DFT results

## Mg₂Zn₂Si₄P₅N₃ (P1)
r2SCAN results
remark: doubtful: it includes the strain energy of another functional's geometry
energy of mixing from MgZnSi2N4 and MgZnSi2P4 in the P21 structure: 119.9 meV/atom

## wurtzite AlAs, Pb replacing Al, with 5.56% lead
LDA results
lattice constant a: 4.016 Å
lattice constant c: 6.571 Å
mean distance from the doped site to its 4 nearest neighbours: 2.724 Å
change in volume per atom: 2.065 %

## LiIn₃ (Pm-3m), Zn replacing In, site fraction 1/24
r2SCAN results
remark: doubtful
density of states within about 0.4 eV of the Fermi level: 0.321 states/eV per atom

## ordered Ta₀.₂₅Nb₀.₇₅P (C2), neutral missing P atom (site 3 of 3), periodic cell with 32 atoms
mBJ results
calculated gap between filled and empty levels: 0.000 eV